{"compound": "NiPdGeSi", "space_group": "Pmn2_1", "system": "(100) in-plane biaxial strain of -0.5%", "method": "DFT-PBE", "near-Fermi-level density of states (DOS, window half-width ≈ 0.2 eV) [states/eV per atom]": 0.326, "strain-induced change in total energy [meV/atom]": 0.262, "⟨σ_∥⟩ (tension positive) [GPa]": -0.506}
{"compound": "CoNi3GeSi3", "space_group": "Pm", "system": "+2% biaxial strain in the (001) plane", "method": "DFT-PBEsol", "volume [Å³/atom]": 12.3}
{"compound": "In3Ag3Sb2", "space_group": "Pmm2", "system": "4 GPa", "method": "DFT-PBE", "volume [Å³/atom]": 22.7}
{"compound": "diopside (calcium magnesium disilicate)", "system": "(001) in-plane biaxial strain of -2%", "method": "HSE06@PBE", "calculated E_g (direct) [eV]": 7.449}
{"compound": "WSnO5", "space_group": "Amm2", "method": "PET-OMAD-S (machine-learned potential)", "volume [Å³/atom]": 14.0}
{"compound": "WTa", "space_group": "Cmmm", "system": "-4.5% [010] uniaxial strain", "method": "MACE-MPA-0 (machine-learned potential)", "lowest optical-branch frequency at the BZ center (negative for an imaginary mode) [1/cm]": 121.4}
{"compound": "calcium carbonate", "space_group": "Pnma", "system": "-1% [001] uniaxial strain", "method": "DFT-PBE", "maximum distance from Ca to its first-shell neighbors [angstrom]": 2.396, "mean strain normal to the load axis [%]": 0.364}
{"compound": "GaAlNP", "space_group": "P3m1", "method": "DFT-PBEsol", "remark": "without LO-TO splitting", "ω_max(Γ) [1/cm]": 543}
{"compound": "ordered HgTe0.75S0.25", "space_group": "Cmmm", "method": "DFT-PBE", "formation energy [eV atom⁻¹]": 0.15}
{"compound": "Ga2Al2P3As", "space_group": "Amm2", "method": "HSE03", "calculated band-gap energy [eV]": 1.91}
{"compound": "Fe2Ca2Ge", "space_group": "C2", "method": "DFT-PBE", "lattice parameter a [angstrom]": 9.291, "length of lattice vector b [angstrom]": 5.732, "cell parameter along the c axis [angstrom]": 9.011, "β (conventional cell) [°]": 120.8}
{"compound": "anti-CdCl2-type Cs2O", "space_group": "R-3m", "system": "+2.4% biaxial strain in the (0001) plane, other dimensions held", "method": "DFT-r2SCAN", "strain-induced change in total energy [meV/atom]": 3.620, "⟨σ_∥⟩ (tension positive) [GPa]": 0.667}
{"compound": "NiAs-type vanadium(II) sulfide", "space_group": "P6_3/mmc", "method": "LDA (VWN)", "calculated band-gap energy [eV]": 0.00}
{"compound": "MoSe2", "system": "sheet", "method": "MS2", "calculated E_g (direct) [eV]": 1.570}
{"compound": "VWO4", "space_group": "Cmmm", "method": "DFT (LDA)", "N(E_F) [states/eV per atom]": 0.654, "spin polarization around the Fermi energy [%]": 11.80, "largest on-site spin moment [Bohr magnetons]": 1.054}
{"compound": "ordered MoS0.5Se1.5", "space_group": "P-6m2", "method": "DFT-PBE", "remark": "doubtful: it includes the strain energy of another functional's geometry", "formation energy [eV atom⁻¹]": -0.71}
{"compound": "HfTi2C3", "space_group": "C2/m", "method": "PET-MAD-S 1.6 (machine-learned potential)", "lowest optical-branch frequency at the BZ center (negative for an imaginary mode) [1/cm]": 126.3}
{"compound": "AlGa2PAs2", "space_group": "Imm2", "method": "rSCAN", "remark": "doubtful: it includes the strain energy of another functional's geometry", "formation energy [eV atom⁻¹]": -0.54}
{"compound": "Be3Na2S4", "space_group": "P-6m2", "system": "+2.4% biaxial strain in (0001), no Poisson relaxation", "method": "DFT-PBEsol", "remark": "without LO-TO splitting", "ω_max(Γ) [1/cm]": 683}
{"compound": "ordered Hf0.5Zr0.5S2", "space_group": "P-1", "method": "r2SCAN+D3(BJ)", "formation energy [eV atom⁻¹]": -1.88}
{"compound": "Al8Cu2PtRu", "space_group": "C222", "method": "DFT-PBEsol", "volume [Å³/atom]": 15.1}
{"compound": "FeAgK2H6", "space_group": "P4/mmm", "method": "DFT-PBE", "net magnetization [μB per atom]": 0.22}
{"compound": "ordered Ga0.5Al0.5As0.25Sb0.75", "space_group": "R3m", "system": "-2.25% [0001] uniaxial strain", "method": "DFT-PBEsol", "electron effective mass m* [m0]": 0.14}
{"compound": "ordered Sn0.5Si0.5O2", "space_group": "I4_1md", "method": "PBE0@PBE", "calculated E_g (direct) [eV]": 5.022}